DFT results

At the PBEsol level, TiPtSi in P6$_{3}$mc shows a shear sound speed (polycrystalline) of 2.750 km s⁻¹ and a Debye temperature from elastic wave velocities of 371.4 K.